First-principles data

At the binary-encounter-Bethe (BEB) theory on G0W0 levels//ωB97X-D3(BJ) level, gaseous RuF6 (name: ruthenium hexafluoride) (remark: not checked against measurements) shows a kiz (Maxwellian, Te = 2 eV) of 2.5e-17 m³/s, a kiz (Maxwellian, Te = 3 eV) of 4.6e-16 m³/s, a kiz (Maxwellian, Te = 5 eV) of 5.5e-15 m³/s and a kiz (Maxwellian, Te = 10 eV) of 4.6e-14 m³/s.

At the binary-encounter-Bethe (BEB) theory on G0W0 levels//ωB97X-D3(BJ) level, gaseous MnCpF (name: (cyclopentadienyl)fluoromanganese) (remark: not checked against measurements) shows a kiz (Maxwellian, Te = 2 eV) of 4.5e-16 m³/s, a kiz (Maxwellian, Te = 3 eV) of 3.3e-15 m³/s, a kiz (Maxwellian, Te = 5 eV) of 2e-14 m³/s and a kiz (Maxwellian, Te = 10 eV) of 1e-13 m³/s.

According to binary-encounter-Bethe (BEB) theory on G0W0 levels//ωB97X-D3(BJ), gaseous AlMe2(O2CH) (name: (formato)dimethylaluminium) (remark: not checked against measurements) has a kiz (Maxwellian, Te = 2 eV) of 2.3e-16 m³/s, a kiz (Maxwellian, Te = 3 eV) of 2.2e-15 m³/s, a kiz (Maxwellian, Te = 5 eV) of 1.6e-14 m³/s and a kiz (Maxwellian, Te = 10 eV) of 9.1e-14 m³/s.

According to binary-encounter-Bethe (BEB) theory on Hartree-Fock orbitals with an ωB97M-V threshold, gaseous NiCl2(OH2) (name: aquadichloronickel) (remark: not checked against measurements) has a kiz (Maxwellian, Te = 2 eV) of 2e-16 m³/s.